Computed values

- ordered GaAs0.875P0.125(100) surface (space group F-43m), terminated by half a layer of Ga over As3P, from the bulk band edges: HSE06 hybrid DFT CBM depth below vacuum 3.5 eV
- Zr10Al6O (space group P-31m), (0001) surface, ending in half a plane of Zr over Zr3Al3: r2SCAN meta-GGA azimuthally averaged tensile surface stress 2.1 N/m
- Ca7 Ni4 Sn13(100) surface (space group P4/m), terminated by half a layer of Ca over Ca and Sn: r2SCAN meta-GGA WF 3.1 eV
- Li5AlO4 (pentalithium aluminate) (space group Pbca), vacant O site, growth environment most conducive to this defect, lattice site 8c (0.23, 0.24, 0.75): r2SCAN with HSE06 band edges (remark: further charges may be stable) formation energy at the VBM for charge state +2 -5.19 eV, formation energy at the VBM for charge state +1 -2.66 eV, formation energy at the VBM for charge state 0 1.02 eV
- ordered InSe0.25S0.75 (space group Pmn21): r2SCAN+rVV10 layer thickness d (between outermost atomic centres) 6.55 angstrom, centre-to-centre layer separation in the crystal 9.60 angstrom, shortest interlayer contact 3.79 angstrom
- YF3 (yttrium trifluoride) (space group P-3c1), Ca on the Y site: r2SCAN with HSE06 band edges (remark: further charges may be stable) (0/-) acceptor level above the valence band 2.07 eV, (0/-) acceptor level below the conduction band 7.95 eV
- Cd2 S1 Se2 Zn1 (space group Cmc21), electron trapped by its own lattice distortion: r2SCAN+rVV10 (remark: no self-trapped carrier was found) energy gain of the trapped state over the delocalized state 0.00 eV
- Ca2 Ge3 O8 (space group C2/m), N on the O site, 4i site at (0.1, 0, 0.4): HSE06 hybrid DFT (remark: further charges may be stable) (0/-) acceptor level above the valence band 1.99 eV, (0/-) acceptor level below the conduction band 3.07 eV